Computed values

Crystal; Symmetry; System; Method; Remark; Formation enthalpy [eV]
tetragonal BiScSe; P4/nmm, No. 129; neutral O in an interstitial position (Oᵢ), vs. pure elements, 24 atoms/cell; r²SCAN; -; -3.91
rhombohedral AuPd₃P₈; R-3, No. 148; neutral O in an interstitial position (Oᵢ), vs. pure elements, 24 atoms/cell; r2SCAN+D3(BJ); -; -0.21
tetragonal Ga₄Ni₃MnY₂; P-4m2, No. 115; neutral vacancy on the Ni sublattice (V_{Ni}) (5-fold site), vs. pure elements, 30 atoms/cell; r²SCAN; -; 0.91
MgCdTe2; C2/m; neutral Cd-on-Te antisite (next to 2 Cd and 4 Mg), 48-atom cell, from the pure elements; r²SCAN; -; 1.67
Y6ScAlN8; P2/m; neutral Sc-on-Y antisite (site 1 of 4), 32-atom cell, from the pure elements; r2SCAN+D3(BJ)-ATM; -; -0.37
monoclinic RbH₄VO₂F₄; C2/c, No. 15; neutral vacancy on the F sublattice (v_{F}) (site 2 of 2), vs. pure elements, 24 atoms/cell; r2SCAN+D3(BJ); -; 5.43
tetragonal ZnPt₇Si₂; I4/mmm, No. 139; neutral antisite Zn on the Pt sublattice (Zn_{Pt}) (12-fold site), vs. pure elements, 30 atoms/cell; MACE-MPA-0 (machine-learned potential); -; -0.53
K2Sc2As2O; I4/mmm; neutral As vacancy, 35-atom cell, from the pure elements; LDA; doubtful: it includes the strain energy of another functional's geometry; 2.66
Cr2Ir; Fd-3m; neutral Cr vacancy, 24-atom cell, Ir-rich; r2SCAN-L; doubtful: it includes the strain energy of another functional's geometry; 0.78
orthorhombic BeSr₂P₂; Cmc2₁, No. 36; neutral antisite P on the Be sublattice (P_{Be}), vs. pure elements, 30 atoms/cell; GGA-PBEsol; -; 0.79
hexagonal SnTa₄C₂As; P-6m2, No. 187; neutral Ta interstitial (Taᵢ), vs. pure elements, 32 atoms/cell; r2SCAN+SOC; -; 5.22
rhombohedral ordered In₀.₆₂₅Al₀.₃₇₅P₀.₈₇₅As₀.₁₂₅; R3m, No. 160; neutral vacancy on the In sublattice (V_{In}) (site 2 of 5), vs. pure elements, 64 atoms/cell; HSE; doubtful: it includes the strain energy of another functional's geometry; 4.88
monoclinic Pb₃Mg₂S₃Se₂; Cm, No. 8; neutral vacancy on the S sublattice (V_{S}) (site 1 of 3), vs. pure elements, 30 atoms/cell; LDA; doubtful: it includes the strain energy of another functional's geometry; 3.05
Ca2CoIn8; P4/mmm; neutral In vacancy (site 1 of 3), 33-atom cell, from the pure elements; HSE; doubtful: it includes the strain energy of another functional's geometry; 0.80
trigonal VW₃S₇Te; P3m1, No. 156; neutral antisite Te on the S sublattice (Te_{S}) (site 2 of 7), vs. pure elements, 36 atoms/cell; vdW-DF-C09; doubtful: it includes the strain energy of another functional's geometry; 1.61
K3Ag2F7; Ccce; neutral K vacancy (9-fold site), 24-atom cell, from the pure elements; r²SCAN; -; 4.86
rhombohedral Lu₄Ca₃O₉; R3, No. 146; neutral vacancy on the Lu sublattice (V_{Lu}) (site 1 of 4), vs. pure elements, 32 atoms/cell; SevenNet-l3i5 (machine-learned potential); -; 12.02
trigonal ordered Zr₀.₅Ti₁.₅CS; P3m1, No. 156; neutral vacancy on the Ti sublattice (V_{Ti}) (site 3 of 3), vs. pure elements, 32 atoms/cell; HSE; doubtful: it includes the strain energy of another functional's geometry; 4.97
Zr2PdSb3; P-4m2; neutral Zr-on-Sb antisite (5-fold site), 24-atom cell, from the pure elements; LDA; doubtful: it includes the strain energy of another functional's geometry; 2.17
tetragonal AuPd₃La₂P₄; P-4m2, No. 115; neutral antisite Au on the Pd sublattice (Au_{Pd}) (4-fold site), vs. pure elements, 40 atoms/cell; vdW-DF2; doubtful: it includes the strain energy of another functional's geometry; 1.26
triclinic PtLa₆Se₃S₂; P-1, No. 2; neutral antisite Pt on the La sublattice (Pt_{La}) (next to 2 Pt, 1 S and 3 Se), vs. pure elements, 36 atoms/cell; HSE; doubtful: it includes the strain energy of another functional's geometry; 2.34
β-TcCl₃; -; neutral antisite Cl on the Tc sublattice (Cl_{Tc}), Cl-rich environment, 32 atoms per supercell; r2SCAN+SOC; doubtful: it includes the strain energy of another functional's geometry; -0.14
WMn2; Fd-3m; neutral W vacancy, 24-atom cell, W-rich; HSE; doubtful: it includes the strain energy of another functional's geometry; 3.28
orthorhombic Bi₂CdRa₂; Ibam, No. 72; neutral Cd interstitial (Cdᵢ), vs. pure elements, 30 atoms/cell; vdW-DF-cx; doubtful: it includes the strain energy of another functional's geometry; 0.54